First-principles data

Compound	Space group	System	Method	Remark	Surface energy [J m-2]
In2O3	Pbcn	(010) surface, 8.3 Å film	SevenNet-0 (machine-learned potential)	-	1.12
C1 N2 Zr3(101̄0) surface	P3̄m1	11.3 Å thick	SevenNet-0 (machine-learned potential)	-	2.20
B19 MoIr(100) surface	Pmma	13.4 Å thick	PET-OMat-S (machine-learned potential)	-	2.34
Ga5 W2(100) surface	P4/mbm	4.5 Å thick	DFT (PBE)	doubtful: it includes the strain energy of another functional's geometry	1.28
Pb2 Se1 Te1(110) surface	Pmc2₁	12.9 Å thick	DFT (PBEsol)	doubtful	0.14
cubic aluminum phosphide(110) surface	-	9.7 Å thick	DFT (PBEsol)	-	1.00
monoclinic aluminum niobate(100) surface	-	17.5 Å thick	DFT (PBE)	-	1.37
Nb1 Ru2 Ti1(110) surface	P4/mmm	4.3 Å thick	PET-OMat-S (machine-learned potential)	-	2.18